First-principles data

At the r2SCAN ΔSCF level, Si on In's site in CuAu-I ordered InGaAs2 (space group P-4m2) (In and Ga in alternate (001) planes (the real alloy is mostly random), charge +1, atom: Ga with 4 As at 2.46 to 2.55 Å, 4.1 Å from the defect) (remark: such values missed their lab check, which had only other elements; one k-point can split like atoms by about 0.3 eV) shows a Ga 2p core-level shift relative to the perfect crystal of 0.26 eV, an initial-state contribution to the Ga 2p core-level shift relative to the perfect crystal of 0.26 eV and a final-state contribution to the Ga 2p core-level shift relative to the perfect crystal of 0.00 eV.
According to transition-state theory on r2SCAN+rVV10, the reaction C6H6N* + H2O → aniline + OH* at a full inhibitor layer of aniline (bound by aniline → C6H6N* + ½ H2; 1.9 per nm²) on clean Ru(0001) (1.57 nm² surface unit cell, gas-phase pressure of 10 Pa) (remark: this method missed its lab check on layers' densities and losses; the loss may only thin the layer) has a common logarithm of the net per-site reaction rate in s⁻¹ at 150 °C, competition from other reactions ignored of -18.5, a common logarithm of the net per-site reaction rate in s⁻¹ at 250 °C, competition from other reactions ignored of -13.4, a common logarithm of the net per-site reaction rate in s⁻¹ at 350 °C, competition from other reactions ignored of -10.1 and a common logarithm of the net per-site reaction rate in s⁻¹ at 450 °C, competition from other reactions ignored of -7.6.
At the CCSD(T)//PBE0-D3(BJ) level, the gas-phase reaction [GaMe]2 → 2 GaMe shows a Δ_dissH(298 K) of 25.4 kJ mol⁻¹.
According to transition-state theory on HSE06-D3(BJ)//r2SCAN+rVV10, the reaction Mo(CO)6 → Mo(CO)5* + CO at a full inhibitor layer of ethanol (bound by EtOH + OH* → C2H5O* + H2O; 5.4 per nm²) on amorphous Al2O3 surface with an OH density of 7.2 nm⁻² (1.11 nm² surface unit cell, gas-phase pressure of 10 Pa) (remark: not checked against measurements; a higher saddle may lie on the way; a surface atom is drawn up, over an unknown barrier; an unconfirmed saddle; one patch of a glass that a learned potential made; the slab has a lower form; with estimated vibrations) has a log10[k(250 °C)/s⁻¹] for the adsorbed precursor state reacting of -17.0.